C<sub>2</sub>Cl<sub>4</sub>N<sub>2</sub>S (space group #11) / r2SCAN+D4 / calculated electronic band gap: 3.26 eV
AgSbSn<sub>3</sub>Te<sub>5</sub> (space group #8) / HSE06 / calculated electronic band gap: 0.23 eV
FeK<sub>4</sub>O<sub>3</sub> (space group #146) / r2SCAN+rVV10 / calculated electronic band gap: 1.14 eV
Ca6Bi2O9 (space group P2) / r2SCAN / calculated electronic band gap: 2.62 eV
CoF3 (space group I41/a) / r2SCAN+U / calculated electronic band gap: 2.28 eV
GaGe<sub>3</sub>Zr<sub>5</sub> (space group #63) / r2SCAN / calculated electronic band gap: 0.00 eV
NaO<sub>4</sub>Re (space group #216) / PBE / calculated electronic band gap: 4.62 eV
AuBaBiSr (space group #129) / r2SCAN / calculated electronic band gap: 0.72 eV
Cl<sub>6</sub>MoW (space group #155) / r2SCAN+U+rVV10 / calculated electronic band gap: 2.96 eV
Al<sub>2</sub>BeO<sub>4</sub> (space group #160) / PBE0 / calculated electronic band gap: 9.37 eV [experiment: Al2BeO4 (Pnma): band gap = 9.0 eV (approximate value)]
Cs3Ho2F9 (space group P63/mmc) / HSE06 (remark: 4f levels left out) / calculated electronic band gap: 8.38 eV
GeN (space group #164) / HSE06 / calculated electronic band gap: 1.73 eV
beta-Cu<sub>3</sub>Ti / PBE / calculated electronic band gap: 0.00 eV
CsRbTe (space group #62) / r2SCAN / calculated electronic band gap: 2.17 eV
Cl<sub>6</sub>CrCu<sub>2</sub>Na (space group #148) / PBE / calculated electronic band gap: 0.92 eV
HfS<sub>6</sub>Ti (space group #6) / HSE06+D3 / calculated electronic band gap: 1.45 eV
I<sub>2</sub>Pb (space group #63) / PBE / calculated electronic band gap: 1.57 eV [experiment: I2Pb (phase not stated): band gap = 2.5 eV (bulk)]
As<sub>4</sub>SnTe<sub>4</sub> (space group #164) / r2SCAN+rVV10 / calculated electronic band gap: 0.00 eV
RbGe3AsS5 (space group P1) / HSE06 / calculated electronic band gap: 2.08 eV
Fe<sub>2</sub>Na<sub>2</sub>O<sub>5</sub> (space group #129) / r2SCAN / calculated electronic band gap: 0.37 eV
Cu<sub>2</sub>KS<sub>4</sub>V (space group #40) / HSE06 / calculated electronic band gap: 2.11 eV
CaCuFS (space group #129) / HSE06 / calculated electronic band gap: 2.90 eV
Na8Ta2S9 (space group P-1) / r2SCAN / calculated electronic band gap: 2.52 eV
As<sub>4</sub>GeTe<sub>7</sub> (space group #156) / rev-vdW-DF2 / calculated electronic band gap: 0.00 eV